{"formula": "AcZnPO", "sg": "P4/nmm", "case": "(100) surface, 14.3 Å film", "xc": "r2SCAN+D3(BJ)", "ionization potential (IP) [eV]": 3.84}
{"formula": "BaRh2In", "sg": "R-3m", "xc": "DFT (PBEsol)", "remark": "without LO-TO splitting", "top zone-centre optical mode [cm^-1]": 214}
{"formula": "Zr3Co2PtAl3 (10-10) surface", "sg": "P-62m", "case": "slab thickness = 18.0 Å", "xc": "HSE03", "calculated band gap [eV]": 0.00}
{"formula": "WNi6Ga", "sg": "P4/mmm", "case": "neutral Ga-site vacancy, calculated in a cell of 32 atoms", "xc": "DFT (PBEsol)", "N(E) within ~0.4 eV of EF [states/eV per atom]": 0.631}
{"formula": "Mg2B", "sg": "P-3m1", "case": "Al-for-B substitution, on 1 of 18 sublattice sites", "xc": "DFT (r2SCAN)", "N(E) within ~0.4 eV of EF [states/eV per atom]": 0.297}
{"formula": "AgFeI4", "sg": "I-4", "xc": "PBEsol+SOC", "remark": "not the ground state; doubtful: the moment doesn't fit the electron count, so bands are partly filled on this k-mesh", "max. atomic spin moment ms [Bohr magnetons]": 3.444, "magnitude of the largest atomic orbital magnetic moment [Bohr magnetons]": 0.126}
{"formula": "RbKMgSnTe4", "sg": "I222", "xc": "DFT (PBEsol)", "vL (polycrystal) [km/s]": 2.636, "speed of sound (shear waves, polycrystal) [km/s]": 1.510, "elastic-constant Debye temperature TD [K]": 154.3}
{"formula": "Hf4InTe8", "sg": "R-3m", "case": "neutral Hf vacancy (site 1 of 2), 26-atom cell, from the pure elements", "xc": "hybrid DFT (HSE06)", "remark": "doubtful: it includes the strain energy of another functional's geometry", "E_f [eV]": 2.51}
{"formula": "Ni2AuInSb", "sg": "P3m1", "xc": "BLYP", "N(E) within ~0.4 eV of EF [states/eV per atom]": 0.448}
{"formula": "Na2ScSbSe2S2", "sg": "P2/m", "xc": "PET-OMat-S+D3(BJ) (machine-learned potential)", "incompressibility [GPa]": 47}
{"formula": "PtPdZn4 (110) surface", "sg": "C2/m", "case": "slab thickness = 13.4 Å", "xc": "DFT (r2SCAN)", "N(E) within ~0.2 eV of EF [states/eV per atom]": 0.311}
{"formula": "Pt2Pd8Bi", "sg": "C2/m", "case": "(100) surface, 20.7 Å film", "xc": "HSEsol", "N(E) within ~0.2 eV of EF [states/eV per atom]": 0.675}
{"formula": "Ti5Pt3Ni2Ge5", "sg": "C2", "case": "In-for-Ge substitution (site 1 of 3), on 1 of 10 sublattice sites", "xc": "DFT (r2SCAN)", "substitutional energy [eV]": 1.44}
{"formula": "CoPt2Cu (11-20) surface", "sg": "R3m", "case": "slab thickness = 5.3 Å", "xc": "hybrid DFT (HSE06)", "work function φ [eV]": 4.97}
{"formula": "Au3SnP7", "sg": "P21/m", "case": "Sb-for-Sn substitution, on 1 of 4 sublattice sites", "xc": "BLYP+D3", "remark": "doubtful: it includes the strain energy of another functional's geometry", "substitutional energy [eV]": 1.01}
{"formula": "Hf2Ti2N3", "sg": "C2/m", "xc": "r2SCAN+rVV10+SOC", "volume [Å³ per atom]": 11.9}
{"formula": "Mg3Nb6O11", "sg": "P-3m1", "case": "As-for-Mg substitution (4-fold site), on 1 of 6 sublattice sites", "xc": "hybrid DFT (HSE06)", "remark": "doubtful: it includes the strain energy of another functional's geometry", "substitutional energy [eV]": 7.03}
{"formula": "lanthanum yttrium oxide", "sg": "R-3", "xc": "hybrid DFT (HSE06)", "volume [Å³ per atom]": 16.0}
{"formula": "Cd3ZnS3Te", "sg": "P3m1", "case": "neutral Te-on-S antisite (next to 4 Cd), 32-atom cell", "xc": "DFT (r2SCAN)", "calculated maximum bandgap in the neighbourhood of the Fermi energy [eV]": 0.316, "calculated HOMO-LUMO energy gap ΔEHL [eV]": 0.316}
{"formula": "Sr2LaRh", "sg": "R3m", "xc": "DFT (PBEsol)", "volume [Å³ per atom]": 38.1}
{"formula": "CaLaPd5P2", "sg": "P4/mmm", "case": "Zr-for-La substitution, on 1 of 4 sublattice sites", "xc": "rev-vdW-DF2", "remark": "doubtful: it includes the strain energy of another functional's geometry", "substitutional energy [eV]": 1.83}
{"formula": "Rb2CuCl2Br2 (100) surface", "sg": "Cmce", "case": "slab thickness = 8.1 Å", "xc": "DFT (PBEsol)", "surface energy γ [J m-2]": 0.06}
{"formula": "zirconium disulfide (001) surface", "sg": "Fd-3m", "case": "slab thickness = 7.7 Å", "xc": "DFT (r2SCAN)", "electron affinity [eV]": 5.08}
{"formula": "Cd3Zn4S4Se3", "sg": "R3m", "case": "neutral interstitial O atom, 42-atom cell, chemical potentials of the pure elements", "xc": "hybrid DFT (HSE06)", "remark": "doubtful: it includes the strain energy of another functional's geometry", "E_f [eV]": 0.66}
{"formula": "Y3MnAl3Si2", "sg": "P-62m", "xc": "PET-OMat-S (machine-learned potential)", "remark": "not the ground state", "elastic stiffness c44 [GPa]": 88.52, "Poisson's ratio νH in the Hill approximation": 0.173, "vL (polycrystal) [km/s]": 6.103, "speed of sound (shear waves, polycrystal) [km/s]": 3.836, "elastic-constant Debye temperature TD [K]": 468.7}
{"formula": "Co2CuAl3", "sg": "P4/mmm", "case": "(101) surface, 10.8 Å film", "xc": "HSE12s", "calculated band gap [eV]": 0.00}
{"formula": "ZrCoNiSn (110) surface", "sg": "F-43m", "case": "slab thickness = 6.6 Å", "xc": "DFT (r2SCAN)", "N(E) within ~0.2 eV of EF [states/eV per atom]": 0.776}
{"formula": "Cu5GaAl2", "sg": "I4/mmm", "case": "(100) surface, 8.4 Å film", "xc": "DFT (r2SCAN)", "remark": "doubtful", "work function φ [eV]": 4.69}
{"formula": "Na2SrSnCl6", "sg": "R3", "case": "neutral Sr antisite on the Na site (site 1 of 2), calculated in a cell of 30 atoms", "xc": "DFT (PBEsol)", "cell spin magnetic moment [Bohr magnetons]": 1, "max. atomic spin moment ms [Bohr magnetons]": 0.361}
{"formula": "LaInZnTe3", "sg": "P21/m", "xc": "DFT (PBEsol)", "speed of sound (shear waves, polycrystal) [km/s]": 1.609, "elastic-constant Debye temperature TD [K]": 164.9}
{"formula": "YSc3In2N6", "sg": "P3m1", "case": "S-for-N substitution (site 1 of 6), on 1 of 24 sublattice sites", "xc": "r2SCAN+rVV10", "remark": "doubtful: it includes the strain energy of another functional's geometry", "substitutional energy [eV]": 0.84}
{"formula": "Ce3AlC", "sg": "R-3m", "case": "Ga-for-Al substitution, on 1 of 7 sublattice sites", "xc": "DFT (PBEsol)", "a [Å]": 6.864, "c-axis lattice parameter [Å]": 8.404, "mean distance between the dopant and its 12 nearest neighbours [Å]": 3.417, "lattice volume change on a per-atom basis [%]": -0.204}